Zr$_2$Se$_3$S$_3$, freestanding sheet
functional: MACE-MPA-0 (machine-learned potential)
frequency of the lowest Γ-point optical mode (negative values denote imaginary frequencies): 41.16 cm-1